DFT results

| formula | space group | case | functional | remark | result | experimental value |
|---|---|---|---|---|---|---|
| Ca1 Cd1 Nb4 O12 | C2/m | - | DFT-r2SCAN | - | mean distance from Ca to its 6 nearest neighbours 2.385 Å; mean distance from Cd to its 6 nearest neighbours 2.354 Å | - |
| Cd1 Li4 P2 | R-3m | neutral P-on-Cd antisite defect, 28-site supercell | DFT-PBEsol | - | net spin moment of the cell 0.991 μB; largest spin moment on one atom 0.128 μB | - |
| ordered Hf0.6Ti0.4S2 | - | Cl replacing S (site 3 of 5) in a sheet, 1 out of 20 | r2SCAN+D3(BJ) | doubtful | net spin moment of the cell 0.333 μB; largest spin moment on one atom 0.197 μB | - |
| Ge4 Si3 Sn5 | Cm | neutral Ge-site vacancy (next to 2 Ge and 2 Si), 36-site supercell | optB88-vdW | - | density of states within about 0.4 eV of the Fermi level 0.184 states/eV per atom | - |
| Cd5 Hg1 S3 Se3 | P3m1 | neutral native Cd interstitial, 36 atoms per supercell, pure elements as reference | TPSS | doubtful: it includes the strain energy of another functional's geometry | defect formation energy 0.90 eV | - |
| Fe1 Pd3 | P63/mmc | - | AM05 | - | density of states within about 0.4 eV of the Fermi level 0.900 states/eV per atom; spin polarisation near the Fermi level -43.08 %; largest spin moment on one atom 3.209 μB | Fe1 Pd3 (Cu3Au type, Pm-3m): ordered moment 2.86 μB (for Fe) |
| Sn1 Te3 | P4/mmm | Bi replacing Sn, 1 out of 8 | DFT-r2SCAN | - | lattice constant a 4.513 Å; lattice constant c 6.392 Å; mean distance from the doped site to its 6 nearest neighbours 3.197 Å; change in volume per atom 0.313 % | - |
| corundum-type In2S3 | - | Te replacing In, 1 out of 16 | DFT-HSE06 | - | substitution energy 3.61 eV | - |
| beta-ZnMoO4 | - | Mn replacing Mo, 1 out of 4 | WC | doubtful: it includes the strain energy of another functional's geometry | substitution energy 4.52 eV | - |
| Au1 H2 Li1(11-20) slab | R-3m | film 7.8 angstroms in thickness | DFT-r2SCAN | doubtful: the k-points may have missed a band edge, or a crossing of bands | calculated smallest direct gap 1.889 eV | - |
| Sc3O | R-3c | Lu substituting for Sc, 1 in 24 | r2SCAN+D3(BJ)+SOC | - | substitution energy 0.20 eV | - |
| F6 Fr1 Mn1 Rb1 | F-43m | neutral Rb-on-Fr antisite defect, 36-site supercell | HLE17 | - | net spin moment of the cell 11.97 μB; largest spin moment on one atom 2.944 μB | - |